Computed values

hybrid DFT (HSE06) run on cubic Y2O3 in Ia-3, germanium–germanium complex (Ge_Y–Ge_Y), charge -1, spin 1/2, on the Y site with 6 O at a mean 2.28 Å and the Y site with 6 O at a mean 2.28 Å, about C1 symmetry, nucleus: Ge with 3 O at 1.78 to 1.87 Å, part of the defect and with the most spin (remark: this charge is never the stable one; the isotropic part lacks core polarization) finished: ⁷³Ge isotropic HF parameter a = -789 MHz, anisotropic ⁷³Ge hyperfine coupling constant b (A∥ = a + 2b) = -18.9 MHz
hybrid DFT (HSE06) run on Ge, sulfur–silicon complex (S_Ge–Si_Ge), at the measured lattice, charge +1, spin 1/2, about Cs symmetry, nucleus: Ge with 4 Ge at 2.44 to 2.45 Å, 3.92 Å from the atom with the most spin (remark: the isotropic part lacks core polarization) finished: ⁷³Ge isotropic HF parameter a = -18.6 MHz, anisotropic ⁷³Ge hyperfine coupling constant b (A∥ = a + 2b) = -1.62 MHz
r²SCAN on HSE06 geometries run on alpha-quartz GeO2 in P3121, hafnium–vacancy complex (Hf_Ge–V_O), charge +1, spin 1/2, about C1 symmetry, nucleus: Ge with 3 O at 1.77 to 1.78 Å, with the most spin (remark: this charge is never the stable one; the isotropic part lacks core polarization) finished: ⁷³Ge isotropic HF parameter a = -634 MHz, anisotropic ⁷³Ge hyperfine coupling constant b (A∥ = a + 2b) = -21.4 MHz
r²SCAN on HSE06 geometries run on zinc-blende SiGe in F-43m, interstitial Cr, an ordered alloy, charge +1, spin 5/2, about Td symmetry, nucleus: Ge with 4 Si at 2.40 to 2.46 Å and 1 Cr at 2.82 Å, 2.82 Å from the atom with the most spin, mean of 6 alike (remark: the isotropic part lacks core polarization) finished: ⁷³Ge isotropic HF parameter a = -0.69 MHz, anisotropic ⁷³Ge hyperfine coupling constant b (A∥ = a + 2b) = -0.73 MHz